Q: What does r2SCAN+U give for orthorhombic Cu2OF2 (Ibam, no. 72)?
A: The net magnetization is 0.00 μ_B/atom.

Q: What does r2SCAN with spin–orbit coupling give for monoclinic TlGa(SeO4)2 (C2/m, no. 12)?
A: The VB spin splitting is 0.00 meV, the k-linear spin-splitting coefficient of the valence band is 0.00 eV Å, the spin splitting of the conduction band is 0.00 meV and the SOC-induced spin-splitting parameter α (conduction band) is 0.00 eV Å.

Q: What does r2SCAN meta-GGA give for tetragonal Ni-Rh-In compound NiRhIn2 (P4/mmm, no. 123)?
A: The V/N is 15.9 Å3/atom.

Task: estimate the r2SCAN+U shifted to the HSE06 gap result for triclinic Li5Fe2(CO3)2(PO4)2 (P1, no. 1).
Answer: long-wavelength index of refraction 1.70, electronic part of the relative permittivity (ε_el) 2.88, refractive index at 589 nm 1.73, optical birefringence (λ → ∞) 0.104, Δn(589 nm) 0.123 and absorption threshold for vertical transitions at α = 1 μm⁻¹ 3.28 eV

Q: What does r2SCAN meta-GGA give for Zr2RhGa2 (P4/mbm)?
A: The 450 nm reflectance is 53 %, the 550 nm reflectance is 52 %, the 633 nm reflectance is 48 % and the 650 nm reflectance is 48 %.

Task: estimate the r2SCAN+U+rVV10 result for monoclinic VCl3·6H2O (P21/c, no. 14).
Answer: V_zz(V) -6.47 ×10²¹ V/m², EFG asymmetry parameter η at the V site 0.88, unsigned quadrupole coupling constant (QCC) of V 8.13 MHz and frequency of the uppermost V NQR line 1.60 MHz

Task: estimate the r2SCAN with spin–orbit coupling result for trigonal potassium lithium telluride (K2Li12Te7) (P-3, no. 147).
Answer: VB spin splitting 0.00 meV, k-linear spin-splitting coefficient of the valence band 0.00 eV Å, spin splitting of the conduction band 0.00 meV and SOC-induced spin-splitting parameter α (conduction band) 0.00 eV Å

Q: What does r2SCAN+rVV10 give for monoclinic PdIBr (P21/c, no. 14)?
A: The number of electrons in occupied 4d states per Pd atom is 9.0, the mean energy of the filled palladium 4d states measured from the valence band edge is -2.19 eV, the number of electrons in occupied 5p states per I atom is 5.0, the mean energy of the filled iodine 5p states measured from the valence band edge is -2.59 eV, the number of electrons in occupied 4p states per Br atom is 5.3 and the mean energy of the filled bromine 4p states measured from the valence band edge is -2.90 eV.

Task: estimate the r2SCAN meta-GGA result for tetragonal Pr4O4(AsO4)Br (P42/m, no. 84).
Answer: V_zz(As) 3.48 ×10²¹ V/m², EFG asymmetry parameter η at the As site 0.72, unsigned quadrupole coupling constant (QCC) of As 26.2 MHz, frequency of the uppermost As NQR line 14.2 MHz, V_zz(Br) -9.38 ×10²¹ V/m² and EFG asymmetry parameter η at the Br site 0.15

Q: What does r2SCAN+rVV10 give for monoclinic francium holmium sulfide (FrHo5S8) (C2/m, no. 12)?
A: The electron band mass is 0.61 mₑ.

Task: estimate the r2SCAN meta-GGA result for Ti6Sn2C (P-3m1).
Answer: 450 nm reflectance 43 %, 550 nm reflectance 46 %, 633 nm reflectance 45 % and 650 nm reflectance 46 %

Task: estimate the r2SCAN meta-GGA result for the 99Ru nuclear gamma resonance (NGR) spectrum of tetragonal iron ruthenium phosphide (FeRuP) (P4/nmm, no. 129).
Answer: Ru isomer shift relative to Ru metal -0.67 mm/s, Ru Mössbauer quadrupole coupling constant e²qQ -0.12 mm/s, V_zz(Ru) -1.57 ×10²¹ V/m² and EFG asymmetry parameter η at the Ru site 0.00

Task: estimate the r2SCAN meta-GGA result for orthorhombic barium ruthenium oxide (BaRu2O6) (Pbam, no. 55).
Answer: ΔE_hull 62 meV atom⁻¹, crystal binding energy relative to isolated atoms 5.12 eV per atom and D_calc 6.22 g/cc

Task: estimate the r2SCAN meta-GGA result for monoclinic Ba-Pd-Au compound Ba5PdAu (C2/c, no. 15).
Answer: net magnetization 0.024 T and spin polarization at the Fermi level -1 %

Q: What does GW (G0W0@r2SCAN) give for CaFe2O4-type BaLa2O4?
A: The calculated bandgap energy is 5.02 eV.

Task: estimate the r2SCAN meta-GGA result for cubic Au-Sn compound AuSn (Fm-3m, no. 225).
Answer: interband contribution to ε_2 at 0.5 eV 9.4, interband contribution to ε_2 at 0.75 eV 13, interband contribution to ε_2 at 1 eV 18, interband contribution to ε_2 at 1.25 eV 19, interband contribution to ε_2 at 1.5 eV 19 and interband contribution to ε_2 at 2 eV 26